Calculated properties

Crystal  Symmetry  System  Theory  Remark  Enthalpy of formation [eV atom⁻¹]  experiment
magnesium selenite  #62  -  SCAN  doubtful: it includes the strain energy of another functional's geometry  -1.86  MgSeO3 (phase not stated): formation enthalpy -899.75 kJ/mol (298 K)
Ti$_3$Te$_2$  #139  nanosheet, 1 ML  r²SCAN+D3(BJ)  -  -0.55  -
Ba5Se2S2Te  Cm  -  LAK  doubtful: it includes the strain energy of another functional's geometry  -2.27  -
CaNiGa$_4$  #51  -  PBEsol  -  -0.44  -
CsKI$_2$O$_6$  #6  -  r2SCAN  doubtful: two programs disagree under PBEsol  -1.11  -
GeSi2N4  P21/m  -  PBEsol+D3  -  -1.03  -
Ba$_2$Cu$_2$CoO$_2$SeS  #65  -  r2SCAN  doubtful: the cell isn't fully relaxed  -1.51  -
Cu7Zn2Ga2  Imm2  -  HSE06  doubtful: it includes the strain energy of another functional's geometry  -0.06  -
Zr$_4$Zn$_6$Al$_3$Sn$_3$  #69  -  r2SCAN  -  -0.39  -
CdHg$_2$Se$_2$Te  #36  -  r2SCAN  -  -0.37  -
CsRbCuAuCl$_6$  #119  -  PBEsol  -  -1.15  -
Cu2CoRhAl7  C2  -  MS-PBEl  doubtful: it includes the strain energy of another functional's geometry  -0.41  -
FeBi$_2$HfO$_6$  #14  -  HSE06  -  -1.89  -
CaAu3Sn3  P21/m  -  vdW-DF2  doubtful: it includes the strain energy of another functional's geometry  -0.28  -
NbMoS3Se  Pm  -  HSE06+D3(BJ)  doubtful: it includes the strain energy of another functional's geometry  -1.06  -
Ba$_4$Ni$_7$PtP$_{12}$  #2  -  PET-OMat-S (machine-learned potential)  -  -0.69  -
YClBr$_2$  #12  -  r²SCAN+D3(BJ)  -  -2.47  -
Be$_2$Re  #194  -  r2SCAN  -  -0.41  -
VW$_3$O$_8$  #71  -  WC  doubtful: it includes the strain energy of another functional's geometry  -2.18  -
TiHf$_2$S$_6$  #162  -  rev-vdW-DF2  -  -1.63  -
SrGeN$_2$  #14  -  r²SCAN+SOC  doubtful: it includes the strain energy of another functional's geometry  -0.71  -
Ta$_3$Nb$_4$N$_7$  #156  -  r2SCAN  -  -1.34  -
TiNbVIr  #216  -  LDA  doubtful: it includes the strain energy of another functional's geometry  -0.45  -
BaPdCuGa  R3m  -  r2SCAN  -  -0.49  -